HSE06 hybrid DFT gives a threefold-coordinated C atom with one dangling bond and three Si neighbours, near the interface between SiO$_{2}$ and the polar (0001) and (000-1) faces of 4H-SiC (model no. 2) (1.0 Å inside 4H-SiC from interface 2, SiO$_{2}$/4H-SiC on the (000-1) C face) (remark: one site in one model; this method failed its lab check) a transition level above valence band of 4H-SiC (0/-1) of 1.58 eV, a transition level below conduction band of 4H-SiC (0/-1) of 1.55 eV, a transition level above valence band of amorphous SiO2 (0/-1) of 4.31 eV and a transition level below conduction band of amorphous SiO2 (0/-1) of 3.16 eV.
r2SCAN meta-GGA gives an O vacancy near the Al$_{2}$O$_{3}$/4H-SiC(0001) interface (0.5 Å into the amorphous Al2O3 from interface 2, the C face, (000-1), of 4H-SiC against Al2O3, at a site bonded to 1 Al + 1 C) (remark: one site in one model; not converged with the cell's size; the same calculation in HSE06 missed its lab check) a transition level above valence band of 4H-SiC (0/-2) of 1.02 eV.